Within transition-state theory on optB88-vdW//r2SCAN+rVV10, the reaction [C2H2N3]H* + Ru(EtCp)2 → [C2H2N3]Ru(EtCp)* + EtCpH (Ru(EtCp)2 = bis(ethylcyclopentadienyl)ruthenium) at a full inhibitor layer of 1,2,4-triazole (bound by triazole → C2H3N3*; 3.8 per nm²), less one molecule per cell, on pristine Ru(0001) (A = 1.57 nm², P = 10 Pa) (remark: not checked against measurements; an unconfirmed saddle; with estimated vibrations) is found to have a log10 of the forward rate constant from the adsorbed state (s⁻¹) at 250 °C of -8.5.